Crystal; Symmetry; Theory; Energy of mixing from BaSrTi2O6 and BaPbTi2O6 in the Cm structure [meV/atom]
Ba2SrPbTi4O12; Cm; DFT-PBE; 1.076